According to r2SCAN, ZrMo2O8 (Pmn21) (+1% uniaxial strain along [001]) has a static permittivity of 11.9. According to PBEsol, Fr2CaH4 (francium calcium hydride) (I4/mmm) has a lowest optical phonon at the zone centre (negative if imaginary) of 39.79 cm⁻¹, a mean electronic relative permittivity of 3.787, a long-wavelength refractive index (mean over directions) of 1.946 and a birefringence (extraordinary less ordinary index) of -0.026. At the r2SCAN level, Ag2AlBSe4 (I-4) shows a hole mass (harmonic mean over directions) of 0.773 m_e. According to PBEsol, NbNiGe (niobium nickel germanide) (P4/nmm) (remark: without LO-TO splitting) has a top optical phonon of 302 cm⁻¹. At the PBEsol+SOC level, TiIr7 (Fm-3m) shows a density of states within about 0.2 eV of the Fermi level of 0.683 states/eV per atom. At the CHGNet 0.3.0 (machine-learned potential) level, SbRuO3 (R3c) (remark: doubtful: it relaxed to a cell whose proportions differ from the given one's by over 8%) shows a volume of 12.5 Å³ per atom. At the PBEsol level, Pb5Se3Te2 (Immm) shows a calculated smallest direct gap of 0.218 eV. At the HSE06 level, Lu8Si5C (I-4) (on the lattice of Sc8Si5C) shows a density of states within about 0.4 eV of the Fermi level of 0.229 states/eV per atom.